First-principles data

Crystal & Symmetry & System & Theory & ΔE$_{RPBE}$ vs. competing-phase mixture [meV atom⁻¹] \\
\hline
TiMn$_{2}$Si$_{4}$O$_{12}$ & P$\bar{1}$, triclinic & compare: mixture & RPBE against the same mixture relaxed again & 52 \\
Ca4Hf3Ta2N10 & C2/m & compare: mixture & RPBE against the same mixture relaxed again & 18 \\
CeLaO$_{2}$ & P$\bar{6}$m2, hexagonal & compare: mixture & RPBE against the same mixture relaxed again & 113 \\
alpha-ThSi2-type LaSi2 & I41/amd & compare: mixture & RPBE against the same mixture relaxed again & -12 \\
Fe3GaTe2 & P63/mmc & compare: mixture & RPBE against the same mixture relaxed again & 30 \\
Bi$_{2}$SnPt$_{3}$ & P6$_{3}$/mmc, hexagonal & compare: mixture & RPBE against the same mixture relaxed again & 22 \\
Ba8ScHf3Ta4O24 & Pm-3m & compare: mixture & RPBE against the same mixture relaxed again & 34 \\
CrKP & P4/nmm, tetragonal & compare: mixture & RPBE against the same mixture relaxed again & -32 \\
NbPS & Immm, orthorhombic & compare: mixture & RPBE against the same mixture & 76 \\
ZnNi$_{3}$ZrMgSb$_{3}$ & Cm, monoclinic & compare: mixture & RPBE against the same mixture relaxed again & 28 \\